Calculated properties

Crystal, Symmetry, Case, measured, Theory, Remark, Result
Lu15TaW7TcO48, P1, -, -, DFT (r2SCAN), the magnetic order is undecided, net spin moment 0.04 Bohr magnetons per atom
Sr4Ti3GeO12, P4/mnc, -, -, DFT (r2SCAN), -, hydrogenic donor ionization energy E_D 0.9 meV; effective donor Bohr radius a_D 45.4 angstrom; effective static dielectric constant seen by a point charge 180.9
BaAg2SiS4, "I-42m, No. 121", -, -, DFT (r2SCAN), -, atomic volume 23.1 A^3/atom
TcSi (technetium silicide), "Pm-3m, No. 221", -, -, DFT (r2SCAN), -, formation energy from the elements -0.42 eV/atom
MnFeSi (manganese iron silicide), "P-62m, No. 189", -, -, DFT (r2SCAN), -, net spin moment 1.66 Bohr magnetons per atom
Ca3Sc8In3S16 (calcium scandium indium sulfide), "R-3m, No. 166", -, -, DFT (r2SCAN), -, G 31 GPa; E 78 GPa
intermetallic Tm3Ni6Cu2, "Im-3m, No. 229", -, -, "a learned potential, on a structure that the potential relaxed and DFT didn't", -, "volume of the MLFF-optimized structure without DFT optimization 14.96 A^3/atom; formation energy from a machine-learning potential on its own relaxed structure without DFT relaxation -0.358 eV/atom; MLP-predicted formation energy with respect to competing phases for a structure relaxed by the MLP only, without DFT 42 meV per atom"
Mg3Be4Te7 (magnesium beryllium telluride), "C2, No. 5", -, -, r2SCAN+rVV10, -, D_calc 4.46 g/cc; decomposition energy (negative if stable) 42 meV per atom; cohesive energy (E_coh) 3.41 eV/atom
CaCdO2 (calcium cadmium oxide), "Fd-3m, No. 227", F_O defect, -, a hydrogen-like model (on r2SCAN+rVV10's band mass), a hydrogen-like estimate, HSE06 depth of the F donor level below the CBM 0.02 eV; HSE06 depth of the defect's deepest level from the nearer band edge 0.02 eV
α-GeTe, "R3m, No. 160", -, -, DFT (r2SCAN), -, net spin moment 0.00 Bohr magnetons per atom
intermetallic Mo2Pd(0 0 1) surface, "C2/m, No. 12", -, -, DFT (r2SCAN), -, r2SCAN-calculated fluorine adsorption energy ΔE_F -1.52 eV
MgSiSb2, "I-42d, No. 122", -, -, r2SCAN+rVV10, -, atomic volume 29.9 A^3/atom
Tl2MgSiO4, Pc, N on O's site, -, "the study of a defect (r2SCAN, against HSE06's band edges)", -, ΔH_f of the defect at E_F = E_VBM + E_g/2 in its most favorable growth limit 3.51 eV
Cs2Sn2Te5 (cesium tin telluride), "I-42m, No. 121", -, -, HSE06+D3, -, net spin moment 0.00 Bohr magnetons per atom
Li3Sr2CuSi2O8, P2, -, -, DFT (r2SCAN), -, net spin moment 0.00 Bohr magnetons per atom
VO2 (vanadium oxide), "Imma, No. 74", -, "VO2 (monoclinic, P21/c): density = 4.65 g/cm³ (X-ray density)", r2SCAN+U, -, D_calc 4.17 g/cc; decomposition energy (negative if stable) 31 meV per atom; DOS at E_F 0.04 per eV per atom
Mo3Sb (molybdenum antimonide), "Pm-3n, No. 223", -, -, DFT (r2SCAN), -, atomic volume 16.5 A^3/atom
Hf19C11P5S4, "P3m1, No. 156", compare: mixture, -, BEEF-vdW, -, energy of formation ΔE_f at the BEEF-vdW level -1.096 eV/atom; standard deviation σ_BEEF of the formation energy E_f 0.169 eV/atom; ensemble error estimate for the energy with respect to the mixture of competing phases 9 meV per atom; fraction of the ensemble in which it is lower in energy than the mixture of competing phases 0.00 %
bcc Mo(1 0 0) surface, -, -, Mo (Im-3m): mean surface energy = 2.6 J/m², DFT (r2SCAN), -, specific surface energy 3.37 J/m²
CuAu-type NiPt, -, compare: elements, "Pt0.5Ni0.5 (alloy, Fm-3m): formation enthalpy = -9.264 kJ/mol, or -0.09601 eV/atom (298 K, solid solution, from solid Pt and Ni)", DFT (PBEsol), -, V_0 (PBEsol) 12.84 A^3/atom; PBEsol formation energy -0.087 eV/atom; highest PBEsol on-site magnetic moment 0.70 Bohr magnetons
InAlO3 (indium aluminum oxide), "R3c, No. 161", "neutral V_O defect, O-rich chemical potentials", -, DFT (r2SCAN), -, formation energy E_f 5.23 eV
Na4YSb3Te8, "P4332, No. 212", -, -, DFT (r2SCAN), -, bulk elastic modulus 33 GPa
alpha-Mg3Sb2, -, -, band gap = 0.82 eV (0 K), hybrid DFT (HSE06), -, theoretical band-gap energy 0.62 eV
AgGaSi3H2Br3, P-1, -, -, derived from a search for surface states (r2SCAN), -, surface-to-bulk band gap ratio (semilocal DFT) 100 %